Task: estimate the MGGAC result for Ag2 Si1 Te3 (Cmc21).
Answer: electron effective mass 0.59 electron masses

Task: estimate the HSE result for Au1 Li1 S2 (C2/m).
Answer: calculated band gap 0.67 eV

Q: What does SG4 give for a neutral Sr interstitial in Sr2In7Ge (P-4m2) (30-atom cell)?
A: The density of states within about 0.4 eV of the Fermi level is 0.423 states/eV per atom.

Task: estimate the GGA-PBEsol result for the (010) surface of MnFe3Co (Cmmm) (9.9 Å film).
Answer: density of states within about 0.2 eV of the Fermi level 1.101 states/eV per atom, spin polarisation near the Fermi level 9.14 % and largest spin moment on one atom 2.765 μB

Q: What does HISS give for Ni substituting for Ge in WGe2 (I4/mmm) (25% Ni)?
A: The density of states within about 0.4 eV of the Fermi level is 0.604 states/eV per atom.

Q: What does N12-SX give for Cs2 H6 Na1 Sc1 (Fm-3m)?
A: The calculated smallest direct gap is 4.275 eV.

Q: What does HSE give for a Sn(Ga) center in Ga1 Ru4 Ti5 (P4/mmm) (1 in 4)?
A: The substitution energy is 1.31 eV.

Task: estimate the r2SCAN+D3(BJ)-ATM result for an In(Ga) center (site 1 of 2) in Al4 Ga3 N7 (R-3m) (16.7% In).
Answer: calculated widest gap near the Fermi level 3.151 eV and calculated gap between filled and empty levels 3.151 eV

Q: What does AM05 give for Ga1 Pd2 Sc2 (Immm) (remark: doubtful: it includes the strain energy of another functional's geometry)?
A: The formation energy is -0.82 eV per atom.

Task: estimate the HISS result for the (0001) surface of Mo2 Ta5 (R-3m) (13.0 Å film).
Answer: density of states within about 0.2 eV of the Fermi level 0.912 states/eV per atom

Q: What does SevenNet-l3i5 (machine-learned potential) give for Pd1 Sb2 Ti5 (I4/mcm)?
A: The formation energy is -0.50 eV per atom.

Task: estimate the HSE06+D3(BJ) result for a neutral Vac(S) center (site 3 of 4) in S4 Se3 Sn4 Te1 (Pm) (24-atom cell).
Answer: density of states within about 0.4 eV of the Fermi level 0.061 states/eV per atom